- tetragonal (P42/nmc) ZrO2 with La on 12.5% of the cation sites and W on 6.25% of the cation sites, stress-free, one quasi-random Zr26La4W2O64 cell: r2SCAN+rVV10 (remark: not checked against measurements; the tetragonal cell is distorted, and is tetragonal only on average) shortest edge length of the pseudo-cubic unit cell 5.141 angstrom, median of the three pseudocubic lattice parameters 5.175 angstrom, max(apc, bpc, cpc) 5.305 angstrom
- aluminum- and hydrogen-doped tetragonal Hf0.5Zr0.5O2 (space group P42/nmc) with Al on 3.12% of the cation sites and H on 1.56% of the anion sites, relaxed lattice parameters and positions (zero stress), one Zr16Hf15AlO63H SQS, no configurational averaging: r2SCAN+rVV10 (remark: not checked against measurements) shortest edge length of the pseudo-cubic unit cell 5.054 angstrom, median of the three pseudocubic lattice parameters 5.054 angstrom, max(apc, bpc, cpc) 5.184 angstrom
- polar orthorhombic (Pca21) Hf0.5Zr0.5O2 with Ce on 12.5% of the cation sites, epitaxially strained to the (111) plane of the polar phase at 0% biaxial strain, in its own lowest-energy orientation, single Hf14Zr14Ce4O64 SQS: r2SCAN (remark: not checked against measurements) shortest edge length of the pseudo-cubic unit cell 5.110 angstrom, median of the three pseudocubic lattice parameters 5.143 angstrom, max(apc, bpc, cpc) 5.300 angstrom
- Sc/V-codoped ZrO2 in the antipolar Pbca phase, 9.38 cation% Sc and 9.38 cation% V, relaxed lattice parameters and positions (zero stress), one Zr26Sc3V3O64 SQS, no configurational averaging: LDA (remark: not checked against measurements) shortest edge length of the pseudo-cubic unit cell 4.939 angstrom, median of the three pseudocubic lattice parameters 4.996 angstrom, max(apc, bpc, cpc) 5.169 angstrom
- polar orthorhombic ZrO2 (S.G. 29, Pca21), 3.12% O site vacancies, uncompensated, epitaxially matched to polar-phase (001) at 0% in-plane biaxial strain, oriented to minimize its own energy, Zr32O62 cell: PBEsol (remark: not checked against measurements) shortest edge length of the pseudo-cubic unit cell 5.051 angstrom, median of the three pseudocubic lattice parameters 5.052 angstrom, max(apc, bpc, cpc) 5.254 angstrom
- ZrO2, o-phase, Pbca, antipolar, polar-phase (101) in-plane lattice, ε∥ = +1%, this phase in its lowest-energy epitaxial orientation: r2SCAN (remark: not checked against measurements) shortest edge length of the pseudo-cubic unit cell 5.069 angstrom, median of the three pseudocubic lattice parameters 5.123 angstrom, max(apc, bpc, cpc) 5.293 angstrom
- Y,Nb-codoped polar orthorhombic HfO2 (Pca2₁) with 6.25% Y and 6.25% Nb on the cation sites, epitaxially strained to the (001) plane of the polar phase at -2% biaxial strain, in its own lowest-energy orientation, single Hf28Y2Nb2O64 SQS: LDA (remark: not checked against measurements) shortest edge length of the pseudo-cubic unit cell 4.889 angstrom, median of the three pseudocubic lattice parameters 5.085 angstrom, max(apc, bpc, cpc) 5.207 angstrom
- tetragonal (P42/nmc) ZrO2 co-doped with 6.25 at.% Ca and 6.25 at.% Mo (cation basis), relaxed lattice parameters and positions (zero stress), one Zr28Ca2Mo2O64 SQS, no configurational averaging: r2SCAN+rVV10 (remark: not checked against measurements) shortest edge length of the pseudo-cubic unit cell 5.095 angstrom, median of the three pseudocubic lattice parameters 5.126 angstrom, max(apc, bpc, cpc) 5.199 angstrom
- Hf0.5Zr0.5O2:Sc,Mo (12.5 and 6.25 cat%, respectively) in the monoclinic P21/c phase, relaxed lattice parameters and positions (zero stress), one Hf13Zr13Sc4Mo2O64 SQS, no configurational averaging: HSE06 (remark: not checked against measurements) shortest edge length of the pseudo-cubic unit cell 5.118 angstrom, median of the three pseudocubic lattice parameters 5.165 angstrom, max(apc, bpc, cpc) 5.301 angstrom
- Hf0.5Zr0.5O2:Sr,Nb (6.25 and 12.5 cat%, respectively) in the monoclinic P21/c phase, relaxed lattice parameters and positions (zero stress), one Hf13Zr13Nb4Sr2O64 SQS, no configurational averaging: r2SCAN+rVV10 (remark: not checked against measurements) shortest edge length of the pseudo-cubic unit cell 5.126 angstrom, median of the three pseudocubic lattice parameters 5.221 angstrom, max(apc, bpc, cpc) 5.275 angstrom
- polar orthorhombic (Pca21) HfO2 with Sc on 6.25% of the cation sites and compensating vacancies on 1.56% of the O sites, clamped to the polar phase's (001) plane at 0% biaxial strain, in its own lowest orientation, one quasi-random Hf30Sc2O63 cell: LDA (remark: not checked against measurements) shortest edge length of the pseudo-cubic unit cell 4.977 angstrom, median of the three pseudocubic lattice parameters 5.009 angstrom, max(apc, bpc, cpc) 5.174 angstrom
- antipolar orthorhombic (Pbca) HfO2 with Ho on 18.8% of the cation sites and compensating vacancies on 4.69% of the O sites, stress-free, one quasi-random Hf26Ho6O61 cell: r2SCAN (remark: not checked against measurements; a more distorted form of the stress-free antipolar phase is lower) shortest edge length of the pseudo-cubic unit cell 5.084 angstrom, median of the three pseudocubic lattice parameters 5.134 angstrom, max(apc, bpc, cpc) 5.253 angstrom